Calculated properties

LuInI6 in C2, #5 by SCAN (remark: doubtful: it includes the strain energy of another functional's geometry) → ΔE_f -1.23 eV atom⁻¹
Ba2Sn3O8 in C2/m by r²SCAN → ΔE_f -2.28 eV atom⁻¹